Computed values

## the aqueous cleavage of the Mo-O bond of MoO2(OH)-OMoO2OH (a cluster model of MoO3) by oxalic acid, 3 further explicit waters, etchant at 1 mol/L, a path on which the metal first binds the new group
r2SCAN-D4/SMD//B3LYP-D4 results
remark: this method missed its lab check; no saddle was found, so a constrained structure stands in for it; includes the metal's uptake of water; the metal may hold too few waters; forms with a further bridge, which can be much lower, were left out
Gibbs energy of the second transition state relative to the separated reactants (Mo-O forms, 25 °C): 16.2 kJ/mol

## the aqueous cleavage of the Si-N bond of SiF2-NH in the ring SiF2NH(SiH2NH) (a cluster model of silicon nitride) by HF with H3O⁺, 3 further explicit waters, etchant at 1 mol/L, its parts already together, associative path
DLPNO-CCSD(T)/CBS//B3LYP-D4 plus ωB97M-V/SMD solvation results
remark: this method missed its lab check; in ωB97M-V/SMD it lies below a neighboring minimum, so is no barrier from that side; a structure keeps a stray imaginary mode
Gibbs energy of the second transition state relative to the separated reactants (Si-N breaks, 25 °C): -88.4 kJ/mol

## Zr–O bond cleavage in ZrF3-OZr(OH)3 (a cluster model of ZrO2) by HF2⁻ in aqueous solution, 3 further explicit waters, etchant at 1 mol/L, a path on which the metal first binds the new group
r2SCAN-D4/SMD//B3LYP-D4 results
remark: this method missed its lab check; includes the metal's uptake of water; the metal may hold too few waters; forms with a further bridge, which can be much lower, were left out
Gibbs energy of the second transition state relative to the separated reactants (Zr-F forms and Zr-O breaks, 25 °C): -103.2 kJ/mol

## neutral Ge–O bond hydrolysis in Ge(OH)3–OGe(OH)3 (GeO2 cluster model) in water, 6 further explicit waters, in pure water, associative path
ωB97M-V/SMD//B3LYP-D4 results
remark: this method missed its lab check; in ωB97M-V/SMD it lies below a neighboring minimum, so is no barrier from that side
Gibbs energy of the second transition state relative to the separated reactants (H transfer, 25 °C): 28.6 kJ/mol
Gibbs energy of the third transition state relative to the separated reactants (H transfer, 25 °C): 31.3 kJ/mol

## Si–N bond scission by aqueous HF/HCl in the SiN_x model cluster Si(NH2)2(OH)-N(SiH3)2, 3 further explicit waters, etchant at 1 mol/L, its parts already together, associative path
ωB97M-V/C-PCM//B3LYP-D4 results
remark: this method missed its lab check; in ωB97M-V/SMD it lies below a neighboring minimum, so is no barrier from that side
Gibbs energy of the second transition state relative to the separated reactants (H transfer, 25 °C): -47.7 kJ/mol
Gibbs energy of the fourth transition state relative to the separated reactants (H transfer, 25 °C): -81.1 kJ/mol

## the aqueous cleavage of the Ge-O bond of Ge(OH)3-OGe(OH)3 (a cluster model of GeO2) by HF2⁻, 4 further explicit waters, etchant at 1 mol/L, associative path
r2SCAN-D4/SMD//B3LYP-D4 results
remark: this method missed its lab check; in ωB97M-V/SMD it lies below a neighboring minimum, so is no barrier from that side
Gibbs energy of the second transition state relative to the separated reactants (H transfer, 25 °C): -12.1 kJ/mol

## wet-etch step in which water, helped by HF, breaks the Si-O bond of Si(OH)3-OH in aqueous solution, 3 further explicit waters, etchant at 1 mol/L, associative path
ωB97M-V/SMD//B3LYP-D4 results
remark: this method missed its lab check; in ωB97M-V/SMD it lies below a neighboring minimum, so is no barrier from that side
Gibbs energy of the second transition state relative to the separated reactants (H transfer, 25 °C): 77.5 kJ/mol
Gibbs energy of the third transition state relative to the separated reactants (H transfer, 25 °C): 77.0 kJ/mol
Gibbs energy of the fourth transition state relative to the separated reactants (Si-O breaks and H transfer, 25 °C): 61.9 kJ/mol

## aqueous-phase scission of the Si-O linkage by HF2⁻ in the Si(CH3)F2-OSiH3 cluster representing an organosilicate low-κ dielectric, 3 further explicit waters, etchant at 1 mol/L, associative path
PBE0-D3(BJ)/SMD//B3LYP-D4 results
remark: this method missed its lab check; the vibrations don't confirm a saddle
Gibbs energy of the second transition state relative to the separated reactants (H transfer, 25 °C): 46.3 kJ/mol
Gibbs energy of the third transition state relative to the separated reactants (Si-O breaks, 25 °C): 57.4 kJ/mol